Computed values

## cubic titanium mononitride in Fm-3m, cubic, open step edge running parallel to [11-2] on Ti-terminated (111) terraces, one-layer unreconstructed step of the (7 11 9) vicinal (terraces 13.4 Å), PBEsol second-ranked edge termination at midway chemical potentials, lowest-coordinated Ti has 2 neighbours, stoichiometric, for the 5-fold Ti atom, 2.53 Å neighbour cutoff
DFT-PBEsol results
outward relaxation perpendicular to the vicinal surface relative to the bulk-terminated position: -0.04 Å
mean bond strain with respect to the bulk crystal: -0.6 %
centre of the occupied d band (ε_d − E_F): -3.20 eV

## hexagonal cobalt in P63/mmc, hexagonal, step edge parallel to [0001] between (10-10) terraces, vicinal surface: (4-1-30), unreconstructed, step height: one layer, terrace width: 8.6 Å, terrace termination: short d_12, edge termination: 2nd lowest PBEsol energy, min. CN: 5 (Co), site average: Co atoms with CN 10, r_cut = 2.92 Å
DFT-PBEsol results
outward relaxation perpendicular to the vicinal surface relative to the bulk-terminated position: 0.02 Å
mean bond strain with respect to the bulk crystal: -0.3 %
centre of the occupied d band (ε_d − E_F): -2.12 eV
atomic moment μ_at: 1.67 μ_B